V5Mo (P-3m1), +2.4% biaxial strain in the (0001) plane by r2SCAN → wavenumber of the lowest-lying optical phonon at the Brillouin zone centre (negative if imaginary) 156.8 cm^-1
Si5C3Sn2 (Imm2, #44) by OFR2 → N(E) within ~0.4 eV of EF 0.267 states/eV per atom
Cd2InPN4 (Pmn2_1, #31) by PET-OMat-S (machine-learned potential) → elastic Debye temperature θD 418.1 K
SnGeS2 (Pm, #6) by rev-vdW-DF2 → GH 20.30 GPa, Hill-averaged Young's modulus 49.03 GPa, ν_VRH 0.208, polycrystalline P-wave velocity 3.487 km s⁻¹, polycrystalline transverse sound velocity 2.118 km s⁻¹, elastic Debye temperature θD 243.5 K
MgCd2ZnS4 (Pmm2, #25) by PBEsol → B0 64 GPa
MnVCo6Si4 (C2/m, #12) by BLYP → magnetic moment per atom 0.77 μB/atom
InGaAl4P2As4 (Cm) by PBEsol → wavenumber of the lowest-lying optical phonon at the Brillouin zone centre (negative if imaginary) 63.22 cm^-1, direction-averaged optical dielectric constant 10.14, directionally averaged long-wavelength refractive index 3.184
LiC2S2 (C2/m) by r2SCAN (remark: without LO-TO splitting) → top zone-centre optical mode 1486 cm^-1
Hf2NS (P63/mmc) by SOGGA → formation energy from the elements -1.73 eV atom⁻¹
AgAlO2 (I-42d, #122) by PBEsol → formation energy from the elements -1.88 eV atom⁻¹
Ti4CuAl3 (P4/mmm, #123) by r2SCAN+rVV10 → N(E) within ~0.2 eV of EF 0.741 states/eV per atom
CaIrRh (Imma, #74) by r2SCAN → density 10.50 g cm⁻³, average distance from each atom to its closest neighbor 2.780 angstrom, cell length a 5.204 angstrom, b-axis lattice constant 5.362 angstrom, c lattice constant 7.601 angstrom, average distance from the Ca site to its 16 nearest neighbors 3.150 angstrom